1. hcp Ru (213̄1) twin boundary, Cu segregant, 0.93 nm² per solute atom: DFT-r2SCAN (remark: not checked against measurements; the host has moments that may be an artifact) E_seg^FS (substitutional site in bulk Ru → most stable site on either fracture surface, negative = bound) -1.49 eV